Calculated properties

- bare Ru(0001), N atom (bonded to 2 C and W, and to Ru of the surface) of intact adsorbed W(NtBu)2(NMe2)2, coverage 0.63 per nm²: PBEsol ΔSCF on r2SCAN+rVV10 geometries (remark: not checked against measurements; partly dissociated, with a bond stretched by over 18%; at best metastable, as a reacted form is lower) core-level N 1s binding-energy shift (relative to N bonded to 2 C and W in gaseous W(NtBu)2(NMe2)2, after adding the adsorbate-free surface's work function) -0.08 eV
- a C vacancy with added H near the interface of nitrided SiO2 on the polar faces of 4H-SiC, 3.8 Å into the 4H-SiC from interface 1, the Si face, (0001), of 4H-SiC against nitrided SiO2: HSE06 (remark: one site in one model; the passivant doesn't stay bonded at the defect; the defect moves or rebonds away from this site) net spin moment (charge state -1) 0.00 μB, length of the H atom's shortest bond, to C (charge state -1) 1.090 Å, intrinsic atomic orbital (IAO) charge of the H atom (charge state -1) 0.18 e
- β-Si3N4(0001) with 6.0 NH2/nm² and 6.0 NH/nm², band of the N-H stretch of hydrogen-bonded NH bonded to two Si (the higher in wavenumber of 2 such; one mode per cell) at the reacting site after the step N-H* + SiHCl3 → N-SiHCl2* + HCl, cell area 1.5 nm²: PBEsol (remark: not checked against measurements; the product may have lower forms) infrared intensity (per cell, field normal to the surface) 33 km/mol
- c-boron phosphide, Pd_i defect, optimal growth conditions for doping, Pd at -0.45 eV on a chemical-potential scale where the pure element is 0: r2SCAN with HSE06 band edges (remark: a lower state may be missing; not checked against measurements) formation energy with Fermi level at valence band top (charge +1) 5.79 eV, formation energy with Fermi level at valence band top (charge 0) 6.17 eV, formation energy with Fermi level in mid gap 6.17 eV
- a-InZnO (In:Zn = 2:1), O atom (bonded to 4 In; 2.99 Å from the defect) at an O vacancy holding two H (charge +2; as one H on metal and a hydroxyl; the missing O was bonded to 3 In and 1 Zn; nearest metals In at 2.1 Å, In at 2.1 Å, In at 2.6 Å, Zn at 2.9 Å and In at 3.2 Å): r2SCAN (remark: such values missed their lab check; a learned potential made the glass) quadrupole coupling C_Q of ¹⁷O 1.68 MHz, field-gradient asymmetry η 0.60
- reaction CoCp(CO)2* → Co(CO)2* + (Cp)* on Si-terminated CoSi2(111) precovered with 2.0 (Cp) per nm², surface cell area 1.49 nm²: harmonic transition-state theory on r2SCAN+rVV10//rev-vdW-DF2 (remark: the same calculation in rev-vdW-DF2 missed its lab check on clean surfaces' barriers; the layer rearranges into a higher form than its reference, and a lower one may exist; the search may have missed a lower arrangement of the layer; any barrier to entering the layer is left out; DFT didn't follow the whole path; may be too fast, as any rise to the separated fragments isn't counted) log10 of the reaction probability per collision from the gas (300 °C, if the layer doesn't block it) -8.0
- amorphous Zn2SiO4, reaction Zn-O + HF → Zn-F + H-O of one molecule with one Zn-O bond, at one 2.09 Å bond picked as typical, with the attacked Zn bonded to 4 O, and the leaving O to 1 Si and 3 Zn at angles of 89°, 104° and 121° to the bond: r2SCAN+rVV10 (remark: this method missed its lab check on reaction energies; a learned potential made the glass; other bonds change too; the search is unsure in glasses with a metal; the molecule falls apart with no barrier) free energy of reaction (each gas at 1 bar, 25 °C) 0.81 eV, free energy of reaction (each gas at 1 bar, 400 °C) 1.40 eV, free energy of reaction (each gas at 1 bar, 900 °C) 2.16 eV
- amorphous SiO2 surface with F at an areal density of 4.1 atoms/nm², N atom (bonded to C and N) of intact adsorbed 1,2,4-triazole, surface concentration Γ = 0.69 nm⁻²: r2SCAN ΔSCF on r2SCAN+rVV10 geometries (remark: not checked against measurements; one small patch, and a learned potential made the glass; the surface is metastable, as it has a lower form) core-level N 1s binding-energy shift (relative to N bonded to C and N in gaseous triazole) 0.93 eV, initial-state part of the N 1s shift (relative to N bonded to C and N in gaseous triazole) 1.66 eV, final-state (screening) part of the N 1s shift (relative to N bonded to C and N in gaseous triazole) -0.73 eV
- F-terminated m-ZrO2(-111) (18.0 F nm⁻²), reaction Zr(acac)4* → Zr vacancy + Zr(acac)4(g) at a top Zr atom (originally bonded to 6 F; already out on the surface, 6.4 Å from its lattice site), reconstructed surface, 1.33 nm² cell: rev-vdW-DF2//r2SCAN+rVV10 (remark: not checked against measurements; a state may be metastable; crowded by its periodic images; the surface has many rebuilt forms, and lower ones may exist; the surface is metastable, as it has a lower form) desorption energy of the etch product 2.92 eV
- N diffusion along the Σ5 (001) twist grain boundary in fcc Ir: RPBE (remark: the same calculation in r2SCAN missed its lab check) segregation energy from its most stable site in bulk Ir (negative if bound) -1.48 eV
- beta-Ga2O3 (C2/m), C on O's site next to interstitial H, on the O site with 3 Ga neighbours at a mean 1.91 Å, net spin 0 μB at charge +1 and 1 μB at charge 0, in a metastable form at charge +1: HSE06 (remark: a lower electronic state was found; one charge is never the lowest (negative U); from an extrapolated curve; such values missed their lab check) relaxation energy (charge 0, from the geometry of charge +1) 3.59 eV
- baddeleyite (zirconium oxide), Ga_Zr-Nb_Zr, charge -1, spin 1/2, about C1 symmetry, nucleus: Ga with 5 O at 1.93 to 2.09 Å, part of the defect, 3.15 Å from the atom with the most spin: PBEsol on HSE06 geometries (remark: the isotropic part lacks core polarization) isotropic ⁶⁹Ga hyperfine coupling a 227 MHz, axial ⁶⁹Ga hyperfine coupling b (A∥ = a + 2b) 0.80 MHz
- amorphous InGaZnO_x (In/Ga/Zn molar ratio 3/1/1), In atom (bonded to 6 O; 3.18 Å from the defect) at interstitial H (charge -1; as H on metal; nearest metals Zn at 1.9 Å, In at 1.9 Å, In at 2.1 Å, In at 3.1 Å and In at 3.2 Å): r2SCAN (remark: such values missed their lab check, which had only other elements; a learned potential made the glass; usually not the lowest form at this charge; includes a lasting rearrangement of the glass) quadrupole coupling C_Q of ¹¹⁵In -249 MHz, field-gradient asymmetry η 0.62
- a-SiOₓ (x = 1.75, Si40O70 model), reaction Si-O + HBr → Si-Br + H-O of one molecule with one Si-O bond, attack on Si bonded to 4 O, cleaving one typical 1.62 Å bond to O that bridges 2 Si at 127°: PBE0-D3(BJ) on r2SCAN+rVV10 geometries (remark: the same calculation in r2SCAN+rVV10 missed its lab check on reaction energies; the glass is a bond-switching model; the attacked bond doesn't fully break) reaction energy (from the free gas and the empty glass, negative if favourable) 1.33 eV
- a-InZnO (In:Zn = 1:3), O atom (bonded to 1 In and 3 Zn; 2.17 Å from the defect) at an O vacancy holding one H (charge +1; as H on metal; the missing O was bonded to 1 In and 3 Zn; nearest metals In at 1.8 Å, Zn at 2.1 Å, Zn at 2.2 Å, Zn at 2.2 Å and In at 3.3 Å): LAK on r2SCAN geometries (remark: such values missed their lab check; a learned potential made the glass) quadrupole coupling C_Q of ¹⁷O -1.85 MHz
- diffusion of chlorine along the Σ3 (111)[1-10] symmetrical tilt grain boundary in face-centered cubic rhodium: PBEsol (remark: the same calculation in r2SCAN missed its lab check) energy of the substitutional Cl above the most stable state of Cl there 0.00 eV, energy of the pair of substitutional Cl and a vacancy on Rh sites above the most stable state of Cl there 0.55 eV, energy of the Cl interstitial or interstitialcy above the most stable state of Cl there 2.46 eV
- bare monoclinic HfO2(001), B atom (in BH4; bonded to 4 H, and to Hf of the surface) of reacted B2H6 (split into BH2 (on Hf and O) and BH4 (on Hf)), coverage 0.95 per nm²: r2SCAN ΔSCF on r2SCAN+rVV10 geometries (remark: its lab check passed, but had no case like this; the surface is metastable, as it has a lower form; other products may be lower) core-level B 1s binding energy (from the vacuum level of the adsorbate-free surface, calibrated to one measured line) 194.24 eV
- adsorbate-free anatase TiO2(101), ordered monolayer of the carboxylic acid C7HF5O2 (R-COOH → RCOO* + H*, R = pentafluorophenyl, H* on a surface anion), 2.58 molecules/nm², 1 per cell: rev-vdW-DF2 mean number of bonds to the surface 2 per molecule, mean bond length from the molecule's O to the surface's Ti 2.09 Å
- platinum (Pt) (Fm-3m), Rh solute atom at an Pt lattice site, coherent TB on (111),: r2SCAN (remark: not checked against measurements) segregation energy (on the site nearest the fault plane, negative if bound) 0.015 eV, segregation energy (on the lowest site near the fault, negative if bound) -0.014 eV
- commensurately strained Al0.25Ga0.75N on (0001) GaN, Ga atom (bonded to 3 N at 1.97 to 2.08 Å and 1 Ga at 2.67 Å; 1.8 Å from the defect's centre; 0.9 Å into the GaN from the interface at the Ga face (0001) of GaN) at an N vacancy (charge -1; 1.6 Å into the GaN from the interface at the Ga face (0001) of GaN) in a stack: PBEsol ΔSCF on HSE06 geometries (remark: atoms' shifts narrowly missed their lab check; one small model of the interface; the alloy is an ordered stand-in) core-level Ga 2p binding-energy shift (relative to the mean line inside the GaN without the defect) -0.73 eV, initial-state part of the Ga 2p shift (relative to the mean line inside the GaN without the defect) -0.24 eV, final-state (screening) part of the Ga 2p shift (relative to the mean line inside the GaN without the defect) -0.49 eV
- RuSi (Pm-3m), dissolved Cu, rich limits set by the pure elements or spontaneous vacancies, ignoring other compounds: RPBE on r2SCAN geometries (remark: not checked against measurements) equilibrium activation energy of diffusion as an interstitial, from its most stable site (Ru-rich) 6.23 eV, equilibrium activation energy of diffusion as an interstitial, from its most stable site (Si-rich) 5.76 eV
- Me3Ga on the clean (110) face of GaSb, adsorbed as the whole molecule, 0.63 per square nanometre: HSE06-D3//r2SCAN+rVV10 (remark: the same calculation in r2SCAN+rVV10 missed its lab check; at best metastable, as a reacted form is lower in r2SCAN+rVV10) adsorption energy (negative if bound) -1.06 eV
- amorphous In-Ga-Zn oxide (In:Ga:Zn = 5:1:3), Zn atom (neighbours O at 1.96, 1.97 and 2.01 Å; H at 1.66 Å; nearest metal Zn at 2.75 Å; 1.66 Å from the defect) at an O vacancy holding one H (charge -1; as H on metal; the missing O was bonded to 2 In and 2 Zn; nearest metals Zn at 1.7 Å, Zn at 2.0 Å, In at 2.3 Å, In at 2.4 Å and Ga at 3.5 Å): LAK ΔSCF on r2SCAN geometries (remark: not checked against measurements; a learned potential made the glass; it may ionize in a larger cell; metals trap two of the electrons, and in HSE06 such forms are almost never as stable as charge +1; without the cell's charged background, about 0.2 eV higher per unit of positive charge) core-level Zn 2p binding-energy shift (relative to its element's mean in the defect-free film) 0.66 eV
- added chlorine atom in amorphous Ru80P20, in one cell, at the highest saddle of the easiest endless path, with nearby atoms Ru 2.25, Ru 2.27, Ru 2.29, Ru 2.37 Å away, without zero-point energy: RPBE on rescaled r2SCAN geometries (remark: not checked against measurements; for H in metallic glasses such barriers are mostly above the measured ones; a learned potential made the glass) activation energy of permeation (per atom, from Cl2 gas) 3.72 eV